With transition-state theory on r2SCAN+rVV10 with PBEsol's prefactor, we obtain for a single Al atom adsorbed at a close-packed step of Rh(100) (remark: this method missed its lab check on barriers; the program warned about an electronic state; the slab's magnetism may be an artefact) a hop frequency per pathway along the bottom of the step at 25 °C of 16 s⁻¹, a hop frequency per pathway along the bottom of the step at 100 °C of 3400 s⁻¹, a hop frequency per pathway along the bottom of the step at 250 °C of 1.6e+06 s⁻¹ and a hop frequency per pathway along the bottom of the step at 400 °C of 4.8e+07 s⁻¹.
With GGA-PBEsol, we obtain for the band of the O-H stretch of hydrogen-bonded OH bonded to Ga (one mode per cell) at the reacting site after the step O-H* + MoO2Cl2 → O-MoO2Cl* + HCl on GaAs(110), with one OH on each top Ga and one H on each top As (1.4 nm² cell) (remark: the product may have lower forms) a harmonic normal-mode frequency of 3434 1/cm.
Calculations on cleavage fracture on a (100) plane decorated with Sn_Fe substitutional defects in iron (Im-3m, no. 229) (1 Sn per 4 primitive in-plane unit cells (planar density 3.22 × 10¹⁴ cm⁻²), electrically neutral cell, fracture plane between layers initially 1.39 Å apart) with GGA-PBEsol (remark: this method missed its lab check) yield a relaxed ΔW_sep per Sn atom (bulk-to-surface E_seg, negative if embrittling) of -2.69 eV and a relative change in relaxed work of separation with respect to the pure crystal of -22.3 %.
With PBEsol on r2SCAN geometries, we obtain for manganese at an interstitial site in titanium diboride (P6/mmm, no. 191) (remark: not checked against measurements; may not be converged with the cell's size) a Mn defect formation energy (reference: elemental bulk Mn) of 8.24 eV.
Calculations on P substituting for Sc at the coincidence interface of Al3Sc(111) with Ta-terminated WC-type TaN(0001) (1 solute per 0.87 nm², 1:4 surface unit cell match, twist angle 0°, TaN strain -1.6% and -1.6%) with RPBE (remark: the same calculation in r2SCAN missed its lab check; an idealized interface, with no sites tried inside the TaN; the conductor would break within itself first) yield a Rice-Wang change in work of separation per solute atom, solute on the TaN fracture surface (negative if embrittling) of -1.39 eV.
Calculations on sulfur on the carbon site next to beryllium on the silicon site in 4H-silicon carbide (4H polytype, charge +1, spin 1/2, on the hexagonal site of Si and the quasi-cubic site of C, about C1 symmetry, nucleus: C with 4 Si at 1.88 to 1.90 Å, 2.97 Å from the atom with the most spin) with DD-PBE0 on HSE06 geometries yield a ¹³C Fermi contact term a of 9.83 MHz, a b(¹³C) (where A∥ = a + 2b) of 7.88 MHz and an integrated spin magnetization in the atom's Voronoi volume of 0.071 electrons.
With ωB97M-V//ωB97X-D3(BJ), we obtain for the gas-phase reaction Hf(N(CH3)2)3Cp + HOSiH2OSiH2OH → Hf(OSiH2OSiH2OH)(N(CH3)2)2Cp + HN(CH3)2 (path: direct proton transfer from the second OH; second reactant: a molecular model of a pair of neighbouring silanols; surface modeled: silica) a κ_Eckart (highest TS, 100 °C) of 1, a κ_Eckart (highest TS, 200 °C) of 1, a κ_Eckart (highest TS, 300 °C) of 1 and a κ_Eckart (highest TS, 400 °C) of 1.
With ωB97M-V/C-PCM//B3LYP-D4, we obtain for the Si(NH2)2(OH)-NHSiH3 + HF reaction in water (Si–N bond breaking, silicon nitride cluster model) (with 4 extra explicit water molecules and 1 M etchant, via an associative route) (remark: this method missed its lab check; probably overstates the barrier, as another protonated group would leave first; ωB97M-V's Si-N barriers are far below those from measured etch rates) a Gibbs free energy of activation ΔG‡ at 25 °C for the greatest climb from the reactants or any previously reached minimum of 58.1 kJ/mol and a log10 of the Eyring rate constant per bond (s⁻¹) at 25 °C and 1 M etchant of 2.6.
With rev-vdW-DF2, we obtain for solid Os(C5Me5)(C6H9O) (C6H9O has SMILES C=C(C)C=C(C)[O-]) (molecular crystal, space group P212121, 4 formula units per primitive cell, hypothetical packing copied from the Ru analogue) a crystal density of 1.927 g/cm^3, a lattice constant along the shortest cell axis of 10.433 angstrom, a second-longest unit-cell edge of 11.038 angstrom and a longest unit-cell edge of 12.648 angstrom.
Calculations on initially bare α-Al2O3(1-102), after replacing 0.8 O per nm² by 2 Br each (1.22 nm² cell) with r2SCAN+rVV10 (remark: from a provisional projection) yield an average Br–Al ICOHP of added Br bonded to 1 Al of -6.38 eV and an avg. Br-Al bond order from ICOBI, added Br on 1 Al of 0.80.
Calculations on an In atom (with a share of the trapped electrons; neighbours O at 2.14, 2.21, 2.22 and 2.32 Å; nearest metal In at 2.85 Å; 2.85 Å from the defect) at interstitial H (charge -1; as a hydroxyl; nearest metals Zn at 2.5 Å, In at 2.6 Å, In at 2.9 Å, In at 2.9 Å and In at 3.0 Å) in amorphous ternary oxide containing indium and zinc in a mole ratio of 5 to 1 with LAK on r2SCAN geometries (remark: such values missed their lab check, which had only other elements; a learned potential made the glass; it may ionize in a larger cell; metals trap two of the electrons, and in HSE06 such forms are almost never as stable as charge +1) yield a ¹¹⁵In C_Q of -216 MHz and an asymmetry parameter of the nuclear quadrupole interaction of 0.53.
Calculations on one impact of a neutral 25 eV Ar atom on hydroxylated monoclinic-HfO2(-111) carrying 2.3 terminal and 2.3 bridging OH/nm² (incident along the normal, aimed at a point 0.1 Å from the highest Hf atom, on a line that passes 1.78 Å from O 0.7 Å below the top and 0.10 Å from Hf 1.7 Å below the top, slab at 0 K, depths below the host's highest atom, negative above it) with r2SCAN molecular dynamics (remark: one trajectory, not a mean) yield a nearest-neighbor distance of the projectile at t = 1.2 fs of 3.61 angstrom, a nearest-neighbor distance of the projectile at t = 7.1 fs of 3.10 angstrom, a nearest-neighbor distance of the projectile at t = 13 fs of 2.67 angstrom, a nearest-neighbor distance of the projectile at t = 18.9 fs of 2.29 angstrom, a nearest-neighbor distance of the projectile at t = 26.2 fs of 1.74 angstrom and a nearest-neighbor distance of the projectile at t = 30.2 fs of 1.57 angstrom.